Computed values

At the r2SCAN level, BaSrCuGeSi2 (Fmmm) shows a nearest neighbours (Cu–Si) of 2.33 Å, a nearest neighbours (Ge–Si) of 2.47 Å, a nearest neighbours (Sr–Ge) of 3.36 Å and a nearest neighbours (Ba–Ge) of 3.42 Å. At the r2SCAN level, TiCr₄Se₈ (P3̄m1) shows a nearest neighbours (Cr–Se) of 2.48 Å and a nearest neighbours (Ti–Se) of 2.57 Å. At the r2SCAN+rVV10 level, Y₄LaAs₅ (C2/m) shows a nearest neighbours (Y–As) of 2.89 Å and a nearest neighbours (La–As) of 3.00 Å. According to r2SCAN+rVV10, C₁₀H₆Cl₄GaNSe₂ (P1̄) has a nearest neighbours (H–C) of 1.08 Å, a nearest neighbours (N–C) of 1.33 Å, a nearest neighbours (C–C) of 1.35 Å, a nearest neighbours (N–Se) of 1.76 Å, a nearest neighbours (C–Se) of 1.85 Å and a nearest neighbours (Ga–Cl) of 2.16 Å. According to r2SCAN+rVV10, cattiite (Mg₃(PO₄)₂·22H₂O) has a nearest neighbours (H–O) of 0.97 Å, a nearest neighbours (P–O) of 1.54 Å and a nearest neighbours (Mg–O) of 2.02 Å. According to r2SCAN+rVV10, Tl₂HI₂ (C2/m) has a nearest neighbours (H–H) of 0.75 Å, a nearest neighbours (Tl–H) of 3.06 Å and a nearest neighbours (Tl–I) of 3.29 Å. At the r2SCAN+U+rVV10 level, MnK₂I₂Br₂ (C2/m) shows a nearest neighbours (Mn–Br) of 2.58 Å, a nearest neighbours (Mn–I) of 3.01 Å and a nearest neighbours (K–Br) of 3.17 Å. According to r2SCAN+rVV10, RbHgAuSe2 (P2/c) has a nearest neighbours (Au–Se) of 2.42 Å, a nearest neighbours (Hg–Se) of 2.70 Å and a nearest neighbours (Rb–Se) of 3.47 Å.